{"compound": "atomic F adlayer on Si-terminated TiSi(210) (b < c < a)", "system": "simulation cell of 0.97 nm² in the surface plane", "method": "RPBE//rev-vdW-DF2", "remark": "not checked against measurements; lies above a mixture of thinner and denser layers in rev-vdW-DF2", "mean formation energy per adsorbate at 6.2 per nm², against F2(g) [eV]": -3.58, "mean formation energy per adsorbate at 8.2 per nm², against F2(g) [eV]": -3.46, "mean formation energy per adsorbate at 10.3 per nm², against F2(g) [eV]": -3.38, "mean formation energy per adsorbate at 12.3 per nm², against F2(g) [eV]": -3.35}
{"compound": "hydroxylated monoclinic ZrO2(-111), with 4.5 bridging OH per nm²", "system": "reaction MoCl5 → MoCl4* + Cl* at a full inhibitor layer of butanethiol (bound by BuSH + OH* → C4H9S* + H2O; 3.0 per nm²), less one molecule per cell,, 1.33 nm² cell", "method": "r2SCAN+rVV10", "remark": "not checked against measurements; from a constrained structure, not a true saddle; the true top may be higher", "energy of the transition state with respect to the separated reactants [eV]": -1.23, "activation energy from the adsorbed state [eV]": 1.06, "change in transition-state energy due to the inhibitor (inhibited − uninhibited, most favorable site on each) [eV]": 1.71}
{"compound": "unsupported 5-cation-layer HfO2 (101) slab cleaved from the tetragonal P42/nmc phase", "system": "planes indexed in a 3.6 × 3.6 × 5.2 Å lattice, strained by -3% along both in-plane axes, bare surfaces", "method": "one-shot HSE06 on r2SCAN+rVV10 orbitals and geometries", "remark": "not checked against measurements", "surface energy per unit area (mean of both faces, relative to the equally strained crystal) [J/m^2]": 1.22, "formation energy from unstrained monoclinic (P21/c) bulk [meV per cation]": 448.3, "excess energy of the equally strained parent bulk over the zero-strain bulk monoclinic polymorph (P21/c) [meV per cation]": 127.6}
{"compound": "MoSi2", "system": "(2 2 -1) surface, C11b structure, unreconstructed, vicinal to (110), third lowest-energy edge termination in PBEsol at midway chemical potentials, whose least coordinated atom is Mo with 5 neighbours, with 1 fewer Si atom per period than the crystal and its terraces would have", "method": "PBEsol", "remark": "not checked against measurements", "surface energy per unit area (chemical potentials midway between the pure elements' limits) [J/m^2]": 2.76}
{"compound": "V_O + N near the interface of a-Al2O3 on bixbyite In2O3(001)", "system": "1.2 Å into the a-Al2O3 from interface 1", "method": "HSE06", "remark": "one site in one model", "total spin magnetic moment (q = +1) [μB]": 0.00, "minimum bond length at the N atom (N–O bond), charge state +1 [Å]": 1.582, "intrinsic atomic orbital charge, N atom, q = +1 [e]": -0.65}
{"compound": "gaseous hexafluoroethane (C2F6)", "system": "C atom (bonded to 3 F and C; one of 2 alike), free molecule", "method": "HSE06 ΔSCF on r2SCAN+rVV10 geometries", "C 1s XPS binding energy on the vacuum scale with single-line experimental calibration [eV]": 299.91, "XPS chemical shift of C 1s vs. C bonded to 4 H in CH4(g) [eV]": 9.07}
{"compound": "adsorbate-free Rh (111) facet", "system": "surface Rh atom (bonded to 9 Rh, and to Cl of the adsorbate; level with the adsorbate-free surface's top heavy atom; one of 6 alike) beside the adsorbed product of the step MoO2Cl* → MoO2* + Cl* (earlier: MoO2Cl2 dissociates at its bond to Cl), θ = 1.01 nm⁻²", "method": "r2SCAN+rVV10", "remark": "the product may have lower forms", "min. Rh-Rh bond distance [Å]": 2.62, "longest Rh–Rh bond [Å]": 2.74, "Rh(surface)-Cl(adsorbate) bond distance [Å]": 2.44}
{"compound": "CrB-type vanadium monoboride", "system": "r²SCAN meta-GGA geometry, axes labelled b, a, c from longest to shortest", "method": "PBEsol + Boltzmann transport with a constant mean free path", "remark": "not checked against measurements", "transverse ordinary magnetoresistance Δρ/ρ0 (three-axis mean, B × mean free path = 100 T·nm) [%]": 1.3, "transverse ordinary magnetoresistance Δρ/ρ0 (three-axis mean, B × mean free path = 1000 T·nm) [%]": 45, "longitudinal orbital MR (three-axis average, field × mean free path = 100 T nm) [%]": 0.90, "longitudinal orbital MR (three-axis average, field × mean free path = 1000 T nm) [%]": 30}
{"compound": "gaseous Ni(PF3)2", "system": "name: bis(trifluorophosphine)nickel", "method": "ωB97M-V without VV10//ωB97X-D3(BJ)", "molecular dipole moment [D]": 1.98}
{"compound": "reactant complex of the gas-phase reaction Ru(EtCp)(dmpd) + C6H5OH → Ru(OC6H5)(EtCp) + Hdmpd", "system": "singlet; second reactant: a molecular model of a phenolic hydroxyl; surface modeled: an oxidised carbon mask, or a resist; Hdmpd: 2,4-dimethyl-1,3-pentadiene, dmpd: 2,4-dimethylpentadienyl", "method": "PBE0-D3(BJ)//ωB97X-D3(BJ)", "remark": "not checked against measurements", "ΔH(298 K) relative to separated reactants [kJ mol⁻¹]": -38.5}
{"compound": "IGZO", "space_group": "P2/m", "system": "(F_i–W_In) defect complex, Ga and Zn ordered in rows, charge +2, on the In site with 6 O at 2.17 to 2.23 Å, atom: F with 2 In at 2.18 to 2.23 Å, 2 Zn at 2.18 to 2.65 Å and 6 O at 2.24 to 2.62 Å, part of the defect", "method": "PBEsol ΔSCF on r2SCAN geometries", "remark": "such values missed their lab check, which had only other elements", "ΔEB(F 1s) relative to F_O (q = +1) [eV]": -1.06}
{"compound": "gas-phase ion-pair dissociation e⁻ + CF2=CH → C2HF⁺ + F⁻ + e⁻", "system": "parent molecule: 2,2-difluorovinyl radical", "method": "ωB97M-V//ωB97X-D3(BJ)", "remark": "not checked against measurements", "thermochemical threshold at 0 K [eV]": 10.37}
{"compound": "amorphous indium gallium oxide with an atomic In:Ga ratio of 1:2", "system": "In atom (bonded to 6 O; 2.66 Å from the defect) at interstitial H (charge -1; as a hydroxyl; nearest metals In at 2.6 Å, In at 2.7 Å, Ga at 2.9 Å, Ga at 3.0 Å and Ga at 3.2 Å)", "method": "LAK on r2SCAN geometries", "remark": "such values missed their lab check, which had only other elements; a learned potential made the glass; metals trap two of the electrons, and in HSE06 such forms are almost never as stable as charge +1; includes a lasting rearrangement of the glass", "¹¹⁵In quadrupole coupling C_Q (eQV_zz/h) [MHz]": 144}
{"compound": "gas-phase reaction AlI3 + HF → AlFI2 + HI", "method": "transition-state theory on ωB97M-V//PBE0-D3(BJ)", "remark": "not checked against measurements; the reactants first form a complex; the barrier from the reactants' complex may be much higher", "log10 of the reaction frequency per molecule (s⁻¹) in 100 Pa of co-reactant at 200 °C": 6.2, "log10 of the reaction frequency per molecule (s⁻¹) in 100 Pa of co-reactant at 300 °C": 5.6, "log10 of the reaction frequency per molecule (s⁻¹) in 100 Pa of co-reactant at 400 °C": 5.3}
{"compound": "gas-phase reaction MoOF4 + Si(NH2)(OSiH3)3 → MoO(NH2)F3 + SiF(OSiH3)3", "system": "second reactant: a molecular model of an amino group on oxide; surface modeled: silicon oxynitride", "method": "transition-state theory with Eckart tunneling on PW6B95-D3(BJ)//ωB97X-D3(BJ)", "remark": "not checked against measurements; overstated, as the saddle lies below the reactants", "log10 of the high-pressure-limit rate constant (cm³ molecule⁻¹ s⁻¹) at 100 °C": -15.5, "log10 of the high-pressure-limit rate constant (cm³ molecule⁻¹ s⁻¹) at 200 °C": -15.9, "log10 of the high-pressure-limit rate constant (cm³ molecule⁻¹ s⁻¹) at 300 °C": -16.1, "log10 of the high-pressure-limit rate constant (cm³ molecule⁻¹ s⁻¹) at 400 °C": -16.3}
{"compound": "4H-silicon carbide", "system": "point defect Mg_C, 4H polytype, quasi-cubic (k) C site, charge +2, 2 unpaired electrons, Mg relaxed off the site, no free-carrier scattering, 1e20 defects/cm³, 300 K, relaxation-time approximation", "method": "HSE06 (partly with r2SCAN force constants) + T-matrix and Boltzmann transport", "remark": "the same calculation in r2SCAN missed its lab check on dopants that give free carriers; the defect's scattering is probably a little low; leaves out scattering by the defect's spin or reorientation; may not be converged in the phonon mesh; from a small supercell, whose images affect the defect strongly", "ν at 50% cumulative κL [THz]": 2.4, "phonon mean free path Λ corresponding to a normalized cumulative thermal conductivity of 50% [nm]": 1800}
{"compound": "the aqueous reaction H2O + SiCl(OH)(OSiH3)2 → HCl + Si(OH)2(OSiH3)2", "system": "undissociated molecules at 1 mol/L in pure water, no explicit solvent", "method": "r2SCAN-D4/SMD//B3LYP-D4", "remark": "checked against only a few measurements", "change in Gibbs energy on reaction at 25 °C [kJ mol⁻¹]": -13.4}
{"compound": "Ti + Ba system (two neutral atoms in free space)", "system": "state: lowest found, energy reference: free atoms", "method": "scalar-relativistic r2SCAN", "remark": "not checked against measurements; r2SCAN's free Ti atom has a configuration that isn't the lowest in CCSD(T)", "pair interaction energy at an interatomic distance of 1 Å [eV]": 174.3, "pair interaction energy at an interatomic distance of 1.1 Å [eV]": 114.3, "pair interaction energy at an interatomic distance of 1.2 Å [eV]": 76.60, "pair interaction energy at an interatomic distance of 1.3 Å [eV]": 51.60, "pair interaction energy at an interatomic distance of 1.4 Å [eV]": 34.46, "pair interaction energy at an interatomic distance of 1.5 Å [eV]": 22.94}
{"compound": "gaseous Ni(EtCp)2", "method": "ωB97X-D3(BJ)", "molecular dipole moment [D]": 0.49}
{"compound": "C + Zr system (two neutral atoms in free space)", "system": "lowest-energy state found, ratio of the interatomic potential to the unscreened nuclear repulsion", "method": "scalar-relativistic r2SCAN", "remark": "not checked against measurements; r2SCAN's free Zr atom has a configuration that isn't the lowest in CCSD(T)", "screening function at an interatomic distance of 0.7 Å": 0.0369, "screening function at an interatomic distance of 0.8 Å": 0.0248, "screening function at an interatomic distance of 0.9 Å": 0.0162, "screening function at an interatomic distance of 1 Å": 0.0101, "screening function at an interatomic distance of 1.1 Å": 0.00589, "screening function at an interatomic distance of 1.2 Å": 0.00293}
{"compound": "amorphous In-Ga-Zn oxide (In:Ga:Zn = 3:1:1)", "system": "O vacancy (charge +1; the missing O was bonded to 1 In and 3 Zn; nearest metals In at 2.1 Å, Zn at 2.2 Å, Zn at 2.5 Å, Zn at 2.7 Å and Zn at 3.3 Å)", "method": "r²SCAN", "remark": "not checked against measurements; a learned potential made the glass; it may ionize in a larger cell; this form is never the stable one in HSE06", "In, Ga and H hyperfine-induced ESR width (SD of the full spectrum about its centre) [mT]": 389.7, "residual In, Ga and H hyperfine-induced ESR width without the dominant nucleus (SD of the full spectrum about its centre) [mT]": 49.7, "participation ratio P of the spin distribution (~170-atom cell, whole cell = 1)": 0.071}
{"compound": "180° ferroelectric domain wall lying in the (10-10) plane of wurtzite Al0.500Sc0.250Y0.250N", "system": "IDB* boundary (zigzag), random-alloy model with 216 sites, one configuration only", "method": "HSE06 on r2SCAN+rVV10 geometries", "remark": "not checked against measurements", "γDW [mJ/m²]": 147, "average domain wall migration barrier per unit area for a one-step advance of a flat wall [mJ/m²]": 220}
{"compound": "substitutional N at the O site in a-InGaZnO with In:Ga:Zn = 2:1:2", "system": "where the host O had one 1.97 Å bond to Zn and two bonds to In of 2.04 and 2.09 Å", "method": "DD-PBE0", "remark": "a learned potential made the glass; not checked against measurements, and a related check on crystals missed; a single hole may be bound too weakly; one site in one model", "transition level ε(+1/0) measured down from the CBM [eV]": 1.20, "transition level ε(0/-1) measured down from the CBM [eV]": 0.40, "transition level ε(+1/0) measured from the VBM [eV]": 2.02, "transition level ε(0/-1) measured from the VBM [eV]": 2.82}
{"compound": "a-HfO2/a-InGaZnO4 interface with a nearby oxygen vacancy", "system": "4.0 Å into the amorphous InGaZnO4 from interface 1, site bonded to 3 Ga, EF at the VBM of amorphous InGaZnO4, vs. O2 molecules", "method": "HISS", "remark": "one site in one model; not converged with the cell's size; not checked against measurements", "defect formation energy in charge state +1 [eV]": 1.31, "defect formation energy in charge state 0 [eV]": 3.98}